optB88-vdW//rev-vdW-DF2 gives CHCHCCHCCHCH* → CHCHCCHC* + C₂H₂* on the Al/Cu-terminated η2-CuAl(001) surface, indexed with b < c < a (remark: not checked against measurements) a reaction energy (each species adsorbed separately) of 1.02 eV.

optB88-vdW//rev-vdW-DF2 predicts that the reaction Si(CH₃)(CHCH₂)* → SiCHCH₂* + CH₃* on Al/Cu-terminated θ-CuAl₂(101) (remark: not checked against measurements; the surface itself rearranges) has a reaction energy (each species adsorbed separately) of 0.18 eV.

RPBE//rev-vdW-DF2 gives the surface reaction HfI₄(ads) + H(ads) → HfI₃(ads) + HI(ads) on Si-terminated HfSi(210) (lattice parameters b < c < a) (remark: this method puts whole depositions too far uphill) a reaction energy (each species adsorbed separately) of 1.09 eV.

r²SCAN+rVV10//rev-vdW-DF2 predicts that the reaction Rh(acac)(cod)* → Rh(cyclo[CCH2CH2CHCHCH2CH2CH])(acac)* + H* on Rh(211) (acac: acetylacetonate, cod: 1,5-cyclooctadiene) (remark: this method puts whole depositions too far uphill; an adsorbate's ring lies on the surface, and has nearly left its metal; the slab's lower magnetic state isn't used) has a reaction energy (each species adsorbed separately) of -0.45 eV.